First-principles data

| formula | space group | case | functional | remark | result |
|---|---|---|---|---|---|
| titanium disilicide (TiSi2) | Cmcm | free-standing (001) nanofilm (thickness 0.71 nm), 4 atomic layers thick, [1-10] transport direction, T = 300 K | r²SCAN | not checked against measurements | G_ball/W (ΔEF = -0.2 eV) 5.04 G₀/nm; G_ball/W (ΔEF = -0.1 eV) 5.38 G₀/nm; G_ball/W (ΔEF = +0.1 eV) 4.22 G₀/nm; G_ball/W (ΔEF = +0.2 eV) 3.17 G₀/nm |
| Pd2Al3 | P-3m1 | free-standing (11-20) nanofilm (thickness 1.48 nm), 7 atomic layers thick, [1-100] transport direction, T = 300 K | r²SCAN | not checked against measurements | ballistic-limit G/W 10.2 G₀/nm; ballistic conductance per unit cross-sectional area 0.535 ×10¹⁵ S/m²; ballistic conductance per area normalized to the bulk value 0.977; σ/σ_bulk in the constant relaxation time approximation with τ = τ_bulk 0.632 |
| niobium monoarsenide (NbAs) | I41md | free-standing (112) nanofilm (thickness 1.13 nm), thickness: 10 atomic layers, non-equivalent faces, top termination: Nb, top-side adsorbate: O (ordered, 3.2 atoms/nm²), T = 300 K, J ∥ [11-1] | RPBE on rescaled r2SCAN geometries | not checked against measurements; functionals differ widely on its moments | G_ball/W (ΔEF = -0.2 eV) 1.27 G₀/nm; G_ball/W (ΔEF = -0.1 eV) 2.13 G₀/nm; G_ball/W (ΔEF = +0.1 eV) 2.15 G₀/nm; G_ball/W (ΔEF = +0.2 eV) 2.63 G₀/nm |